gas-phase ion-pair formation e⁻ + Pd(OH)(dmap) → Pd(OH)⁻ + dmap⁺ (rearranged) + e⁻, dmap: 1-dimethylamino-2-propoxo; B2GP-PLYP-D3(BJ)//ωB97X-D3(BJ) (remark: not checked against measurements); Eth (thermochemical, 0 K): 5.99 eV
gas-phase dissociative ionization e⁻ + Pt(vtms)(CO)2 → Pt(CO)2⁺ + SiMe3(vinyl) + 2 e⁻, vtms: vinyltrimethylsilane; ωB97M-V//ωB97X-D3(BJ) (remark: not checked against measurements; far from the other functionals); Eth (thermochemical, 0 K): 10.01 eV